Crystal & Symmetry & System & Theory & Longitudinal sound velocity v_l (polycrystalline) [km s⁻¹] & Polycrystalline shear wave velocity [km s⁻¹] & Θ_D (elastic) [K] \\
\hline
ordered VPdGe0.5Si0.5 & #26 & using the Ta2Pd2GeSi cell parameters & DFT (r2SCAN) & 4.811 & 2.691 & 359.0 \\